DFT results

Q: What does DFT (r2SCAN) give for a technetium-for-hafnium substitution in baddeleyite-type hafnium oxide (charge +3) (remark: such values missed their lab check, which had only other elements; the frozen core may make Hf's shifts 10 to 20% too large)?
A: The initial-state shift in Hf 4f core-electron binding energy (ΔCEBE) from its perfect-crystal value, for a single atom 4.0 Å from the defect center is 0.79 eV.